DFT results

crystal & space group & method & remark & formation energy referenced to the Pmmn phases of Pb$_2$SnS$_3$ and Cd$_2$SnS$_3$ [meV per atom] \\
\hline
monoclinic cadmium lead tin sulfide (Cd$_3$PbSn$_2$S$_6$) & Pm & DFT-LDA & doubtful: it includes the strain energy of another functional's geometry & 13.13 \\